First-principles data

[rev-vdW-DF2] WMo₃O₁₂ (No. 6): minimum distance from W to its nearest neighbors = 1.711 Å, longest W–neighbour distance in the first coordination sphere = 2.069 Å
[r2SCAN] WMo₂N₃ (No. 12): minimum distance from W to its nearest neighbors = 2.156 Å, longest W–neighbour distance in the first coordination sphere = 2.176 Å